Calculated properties

[PBEsol] ordered In0.5Ga0.5P0.5Sb0.5 (#24), point defect Si_P, 1 in 8: substitution energy = 1.16 eV
[r²SCAN+SOC] (110) AlZnLa surface (#62), 7.9 Å film: work function = 3.04 eV